Computed values

harmonic transition-state theory on optB88-vdW//rev-vdW-DF2 gives HCl* → Cl* + H* on Cl-precovered Ru(0001) (7.9 Cl atoms/nm²) (1.02 nm² cell) (remark: the same calculation in rev-vdW-DF2 missed its lab check on clean surfaces' barriers) a log10 of the rate constant of the forward reaction in s⁻¹ at 200 °C of 7.7, a log10 of the rate constant of the forward reaction in s⁻¹ at 300 °C of 8.5, a log10 of the rate constant of the forward reaction in s⁻¹ at 400 °C of 9.0, a log10 of the backward rate constant in site⁻¹ s⁻¹ at 300 °C and unit coverages of 8.7 and a log10 of the reactive sticking probability at 300 °C, assuming no blocking by the layer of -4.0.